Simulation summary

crystal & method & shortest bond from adsorbate C to surface Ir [Å] & shortest bond from adsorbate H to surface Ir [Å] & longest C-C bond length within the adsorbate [Å] & C-H bond length within the adsorbate [Å] \\
\hline
cyclo-CH$_{2}$CH$_{2}$CHCHCH adsorbed on Ir(100) & rev-vdW-DF2 & 2.12 & 1.88 & 1.53 & 1.17 \\